Simulation summary

Q: What does PBEsol ΔSCF on r²SCAN+rVV10 geometries give for a surface O atom (bonded to Si, and to Si of the adsorbate; 0.3 Å below the adsorbate-free surface's top heavy atom) beside the adsorbed product of the step O-Si(nPr)Cl2* + H → O-Si(nPr)Cl* + HCl (earlier: Si(nPr)Cl3 binds at O-H and loses Cl as HCl) on α-cristobalite SiO2(101) slab with single (Q3) silanols at a coverage of 4.9 nm⁻² (adsorption density 0.61 nm⁻²) (remark: its lab check passed, but had no case like this; the product may have lower forms)?
A: The O 1s binding energy (referenced to the vacuum level of the adsorbate-free surface, calibrated to one measured line) is 537.82 eV and the oxygen 1s core-electron binding energy shift (ΔCEBE) from the same level in the substrate is -0.12 eV.

Q: What does r²SCAN ΔSCF on r²SCAN+rVV10 geometries give for a surface O atom (bonded to H and Al, and to Sn of the adsorbate; donating an H bond to O; 0.7 Å above the adsorbate-free surface's top heavy atom) beside intact adsorbed SnF4 on hydroxylated α-Al2O3(0001) surface with 15.3 bridging OH groups per nm² (adsorption density 0.73 nm⁻²) (remark: its lab check passed, but had no case like this; at best metastable, as a reacted form is lower; a bond of the surface opens)?
A: The O 1s binding energy (referenced to the vacuum level of the adsorbate-free surface, calibrated to one measured line) is 535.93 eV, the oxygen 1s core-electron binding energy shift (ΔCEBE) from the same level in the substrate is 1.69 eV, the initial-state contribution to the substrate-referenced oxygen 1s binding-energy shift is 1.24 eV and the core-hole screening contribution to the O 1s BE shift relative to the substrate signal is 0.45 eV.